Simulation summary

formula, symmetry, theory, formation energy from the elements [eV/atom]
CsMg4B3N6, P-1, r2SCAN, -1.02
monoclinic NaLaMgTeO6, Pc, r2SCAN, -2.41